- interstitial H near the interface of amorphous ZrO2 on amorphous Al2O3, 0.3 Å into the amorphous Al2O3 from interface 2, bonded to 1 O at charge +1, bonded to 2 Zr at charge -1: r2SCAN meta-GGA (remark: one site in one model; one charge is only metastable; the H stays a proton, with its electrons on the stack's own atoms; its depth differs with its charge; the same calculation in HSE06 missed its lab check) transition level above valence band of amorphous ZrO2 (+1/0) 4.51 eV
- an O vacancy with added 2 H near the interface of amorphous ZrO2 on amorphous SiO2, 0.3 Å into the amorphous ZrO2 from interface 1: r2SCAN meta-GGA (remark: one site in one model; a metastable level in HSE06; the glass itself may hold the carrier; the same calculation in HSE06 missed its lab check) transition level above valence band of amorphous ZrO2 (+2/+1) 3.60 eV, transition level above valence band of amorphous ZrO2 (0/-1) 3.82 eV, transition level above valence band of amorphous ZrO2 (-1/-2) 3.65 eV